When HfZrMo$_2$Si$_2$ in Pmn2$_1$ is calculated with SevenNet-l3i5 (machine-learned potential), the bulk modulus is 160 GPa.